[PBEsol ΔSCF on r²SCAN+rVV10 geometries] Mo(110) (clean surface), C atom (in C4H10AlO; bonded to 3 H and C; 2.8 Å above the adsorbate-free surface's top heavy atom) of reacted AlMe2(OiPr) (split into C4H10AlO (on Mo) and CH3 (on Mo)), surface coverage 0.89 nm⁻² (remark: not checked against measurements; other products may be lower): core-level C 1s binding-energy shift (relative to C bonded to 3 H and C in gaseous AlMe2(OiPr), after adding the adsorbate-free surface's work function) = -0.85 eV
[r²SCAN ΔSCF] α-quartz silicon(IV) oxide, carbon–carbon complex (C(Si)–C(O)), charge 0, atom: C with 1 C at 1.36 Å, 1 O at 1.40 Å and 1 Si at 1.88 Å, part of the defect (remark: such values missed their lab check): C 1s BE shift referenced to the carbon-on-silicon defect with charge 0 = -6.88 eV, initial-state component of the C 1s XPS chemical shift, referenced to carbon substituting for silicon in the 0 charge state = -5.94 eV, C 1s XPS shift due to final-state effects (referenced to carbon substituting for silicon in the 0 charge state) = -0.94 eV
[r²SCAN ΔSCF on r²SCAN+rVV10 geometries] (0001) face of wurtzite-structure ZnO after hydroxylation, carrying 5.6 OH bridges per nm², C atom (in C2H5O3Zn; bonded to 2 H, O and C) of the adsorbed product of the step O-ZnEt* + O3 → O-Zn(CH2CH2-OOOH)* (earlier: ZnEt2 binds at O-H and loses Et as C2H6), surface coverage 0.92 nm⁻² (remark: not checked against measurements; the slab has an unscreened polarization field; the product may have lower forms): core-level C 1s binding-energy shift (relative to C bonded to 3 H and C in gaseous ZnEt2) = -0.61 eV, initial-state part of the C 1s shift (relative to C bonded to 3 H and C in gaseous ZnEt2) = 0.69 eV, final-state (screening) part of the C 1s shift (relative to C bonded to 3 H and C in gaseous ZnEt2) = -1.30 eV
[r²SCAN ΔSCF on r²SCAN+rVV10 geometries] hydroxylated monoclinic HfO2(-111), with 2.3 terminal OH and 2.3 bridging OH per nm², C atom (bonded to 3 H and Al, and to Hf of the surface; one of 2 alike) of intact adsorbed AlMe3, coverage 0.76 per nm² (remark: not checked against measurements): C 1s CLS (reference: C bonded to 3 H and Al in TMAl gas) = -1.32 eV, initial-state component of the C 1s chemical shift with respect to C with one Al and 3 H neighbours in trimethylaluminium vapour = 0.18 eV, final-state (screening) part of the C 1s shift (relative to C bonded to 3 H and Al in gaseous AlMe3) = -1.50 eV
[r²SCAN ΔSCF] alpha-aluminum(III) oxide, substitutional carbon impurity at the oxygen site (C(O)), charge +2, atom: C with 2 O at 1.54 to 1.60 Å and 3 Al at 2.02 to 2.14 Å, part of the defect (remark: such values missed their lab check; less sure, as charge may have moved towards the hole): C 1s BE shift referenced to the carbon-on-aluminum defect with charge +1 = -5.07 eV, C 1s XPS shift due to final-state effects (referenced to carbon substituting for aluminum in the +1 charge state) = -0.39 eV
[r²SCAN ΔSCF on r²SCAN+rVV10 geometries] bare Ru(0001), C atom (in C2H5; bonded to 3 H and C; one of 2 alike) of the adsorbed product of the step ZnEt* → Zn* + Et* (earlier: ZnEt2 dissociates at its bond to Et), coverage 0.99 per nm² (remark: not checked against measurements; the product may have lower forms): C 1s binding energy shift relative to C bonded to 3 H and C in gas-phase diethylzinc, after adding the work function of the adsorbate-free surface = -0.67 eV, initial-state part of the C 1s shift (relative to C bonded to 3 H and C in gaseous ZnEt2, after adding the adsorbate-free surface's work function) = 1.68 eV, final-state (screening) part of the C 1s shift (relative to C bonded to 3 H and C in gaseous ZnEt2, after adding the adsorbate-free surface's work function) = -2.35 eV
[PBEsol ΔSCF on r²SCAN+rVV10 geometries] clean Si(100)-p(2×2) with buckled dimers, C atom (bonded to H and 2 C, and to Si of the surface; one of 2 alike) of intact adsorbed thiophene, surface coverage 0.85 nm⁻² (remark: not checked against measurements): core-level C 1s binding-energy shift (relative to C bonded to H and 2 C in gaseous thiophene) = -1.20 eV